{"compound": "chlorinated α-Al2O3(0001), with 5.1 terminal Cl and 5.1 bridging OH per nm²", "system": "C atom (in C2H5Zn; bonded to 2 H, C and Zn) of the adsorbed product of the step O-H* + ZnEt2 → O-ZnEt* + C2H6, adsorbed at a surface density of 0.73 × 10¹⁴ per cm²", "method": "r²SCAN ΔSCF on r²SCAN+rVV10 geometries", "remark": "not checked against measurements; the product may have lower forms", "C 1s chemical shift relative to C bonded to 2 H, C and Zn in gas-phase Zn(C2H5)2 [eV]": 0.13, "ΔE_i for C 1s relative to C bonded to 2 H, C and Zn in gaseous ZnEt2 [eV]": 1.37, "final-state (screening) part of the C 1s shift (relative to C bonded to 2 H, C and Zn in gaseous ZnEt2) [eV]": -1.24}
{"compound": "fluorinated (001)-oriented m-HfO2 slab with 7.6 bridge-bonded F atoms per nm²", "system": "C atom (in C4F5; bonded to 2 C and F) of reacted hexafluorobutadiene (split into C4F5 (on Hf and O) and F (on Hf)), adsorbed at a surface density of 0.95 × 10¹⁴ per cm²", "method": "HSE06 ΔSCF on r²SCAN+rVV10 geometries", "remark": "not checked against measurements; one of several forms of this termination; the surface is metastable, as it has a lower form; other products may be lower", "C 1s ΔBE relative to C bonded to 2 C and F in the isolated gas-phase C4F6 molecule [eV]": -0.82}
{"compound": "α-cristobalite SiO2(101) with 4.9 single silanols per nm²", "system": "C atom (in C3H9O2Si; bonded to 3 H and Si) of the adsorbed product of the step O-H* + SiMe(OMe)3 → O-SiMe(OMe)2* + MeOH, coverage 0.61 per nm²", "method": "HSE06 ΔSCF on r²SCAN+rVV10 geometries", "remark": "not checked against measurements; the product may have lower forms", "core-level C 1s binding-energy shift (relative to C bonded to 3 H and Si in gaseous SiMe(OMe)3) [eV]": 0.51}
{"compound": "β-Si3N4(0001) surface with 6.0 NH2 and 6.0 NH groups per nm²", "system": "C atom (in C5HF6O2, which has no bond to the surface; bonded to 3 F and C; one of 2 alike) of reacted hexafluoroacetylacetone (enol) (split into C5HF6O2 (with no bond to the surface) and H (on N)), adsorbed at a surface density of 0.67 × 10¹⁴ per cm²", "method": "HSE06 ΔSCF on r²SCAN+rVV10 geometries", "remark": "not checked against measurements; other products may be lower", "core-level shift of C 1s with respect to the C bonded to 3 F and C in gaseous hexafluoroacetylacetone, averaged over 2 such atoms [eV]": -2.97}